r2SCAN+rVV10 predicts that the reaction GeH3SiH3(g) + H* → GeH3* + SiH4(g) (exchange with a surface group; the molecule's Ge atom gives one of its own H atoms to the leaving group, and takes the surface's) at a surface Si atom on Si(001)-2×1 with H termination (2.36 nm² cell) has a zero-point correction to the activation barrier (from the adsorbed state) of -0.07 eV, a zero-point correction to the transition-state energy (relative to the separated reactants) of -0.04 eV, a zero-point correction to the adsorption energy before reaction of 0.03 eV and a zero-point correction to the reaction energy (from the separated reactants to the separated products) of -0.02 eV. RPBE predicts that diffusion of oxygen in bulk ruthenium (remark: the same calculation in r2SCAN missed its lab check) has a migration barrier of the interstitial O of 0.99 eV. r2SCAN predicts that a pair made of C at the O position and Li at an interstitial site in monoclinic HfO2 (charge -1, on the O site with 4 Hf at 2.14 to 2.25 Å) has a Bader charge of Hf (one atom 2.0 Å from the defect's centre) of 2.46 e, a Bader charge of O (one atom 2.2 Å from the defect's centre) of -1.34 e, a Bader charge of O (one atom 2.3 Å from the defect's centre) of -1.33 e, a Bader charge of Hf (one atom 2.3 Å from the defect's centre) of 2.52 e, a Bader charge of Hf (one atom 2.6 Å from the defect's centre) of 2.52 e and a Bader charge of O (mean over 3 atoms 2.6 Å from the defect's centre) of -1.34 e. r2SCAN+rVV10 gives the reaction Si-Si + HCl → Si-Cl + H-Si of one molecule with one Si-Si bond in amorphous SiOₓ with x = 1.75 (modelled as Si40O70) (at one 2.35 Å bond picked for a low transition state, with the attacked Si bonded to 3 O and 1 Si, and the leaving Si to 3 O and 1 Si at angles of 105°, 112° and 116° to the bond) (remark: the glass is a bond-switching model; other bonds change too) a zero-point correction to the transition-state energy (relative to the free gas and the empty glass) of 0.01 eV. PBEsol ΔSCF on HSE06 geometries gives a Si atom (bonded to 3 Si at 2.34 to 2.44 Å; 2.1 Å from the defect's centre; 4.9 Å into the Si0.75Ge0.25 from the interface) at a Ge vacancy (charge -2; 6.3 Å into the Si0.75Ge0.25 from the interface) in a stack of Si0.75Ge0.25(001)/SiO2 heterostructure with the Si0.75Ge0.25 epitaxially strained to Si (remark: atoms' shifts narrowly missed their lab check; one small model of the interface; the alloy is an ordered stand-in; the frozen core made Si's shifts 12% too large in test molecules; not converged with the cell's size) a core-level Si 2p binding-energy shift (relative to the same atom without the defect) of -0.98 eV and an initial-state part of the Si 2p shift (relative to the same atom without the defect) of -0.75 eV. optB86b-vdW predicts that a bilayer of GaSe-type In2SeTe (Se-In-In-Te from the bottom) in AbbA CbbC stacking (sites lettered from the bottom, anions in capitals) (remark: not checked against measurements; sensitive to the choice of valence shells) has an energy relative to AbbA BaaB stacking of -11.07 meV per unit cell and an interlayer spacing between the facing atomic planes of 3.035 Å. G0W0@ωB97X-D3(BJ)//ωB97X-D3(BJ) gives gaseous MnCl(CO)2 (name: dicarbonylchloromanganese) (remark: not checked against measurements) a binding energy of occupied level 7 (counted from the highest, with levels of like energy grouped) of 11.3 eV, a binding energy of occupied level 8 (counted from the highest, with levels of like energy grouped) of 11.5 eV, a binding energy of occupied level 9 (counted from the highest, with levels of like energy grouped) of 11.6 eV, a binding energy of occupied level 10 (counted from the highest, with levels of like energy grouped) of 11.9 eV, a binding energy of occupied level 11 (counted from the highest, with levels of like energy grouped) of 12.2 eV and a binding energy of occupied level 12 (counted from the highest, with levels of like energy grouped) of 15.4 eV. r2SCAN predicts that zirconium impurity at the CSL Σ3 (112)[1-10] symmetric tilt boundary in face-centred cubic aluminum (substituting for Al 2.9 Å from the boundary plane, one solute atom per 0.78 nm²) (remark: this method missed its lab check; may depend on the cell's size) has a segregation energy from a substitutional site in bulk Al (negative if bound) of -0.14 eV.